Computed values

ωB97X-D3(BJ) predicts that gaseous VHEt3⁻ (triplet, anion of: triethylhydridovanadium) has a stockholder (Hirshfeld) charge on V of 0.24 e, a Hirshfeld atomic charge of the terminal H on the V centre of -0.24 e, a net Hirshfeld charge on each C2H5 ligand of -0.34 e, a Hirshfeld spin population on the V atom of 1.93, a Hirshfeld spin population ρ_spin of the single-atom H substituent on the central V of 0.00 and a Hirshfeld spin population on each ethyl ligand of 0.02.